Computed values

cubic Cu (space group Fm-3m), cleavage along the (311) plane, bulk interplanar distance at the cut d = 1.08 Å by r²SCAN (remark: not checked against measurements) => relaxed work of separation W_sep in the 1×1 surface cell (both surfaces combined) 3.70 J/m2, rigid W_sep (both faces together, unrelaxed) 3.81 J/m2, theoretical cohesive strength for rigid-block separation 22.8 GPa, critical opening δ_c at peak cohesive stress 0.6 Å, unrelaxed work of separation per bond broken 0.36 eV
cubic Al (space group Fm-3m), cleavage along a (111) plane doped with Ta at Al sites, 3.63 Ta atoms/nm² (1 per 4 primitive surface cells), charge-neutral supercell, cleaved between atomic layers 2.30 Å apart by r2SCAN+rVV10 on r2SCAN geometries (remark: not checked against measurements) => relaxed cleavage energy (sum over both faces) 2.46 J/m2